Computed values

orthorhombic Al3InP3Sb (Pmm2); PET-MAD-S 1.6 (machine-learned potential); minimum optical phonon frequency ω_min at the Γ point (imaginary modes negative): 64.49 1/cm